Simulation summary

- monoclinic Ga3 In1 Se4 (P21/m), neutral Ga vacancy (site 2 of 3), 32-atom cell: PBE+D3(BJ) (remark: doubtful) total spin magnetic moment of the cell 0.409 Bohr magnetons, largest on-site spin moment 0.050 Bohr magnetons
- tetragonal Cs2 O8 Rb1 Ta1 (I-42m), substitutional As impurity at the O site (7-fold site), 1 in 16: DFT-LDA total spin magnetic moment of the cell 1 Bohr magnetons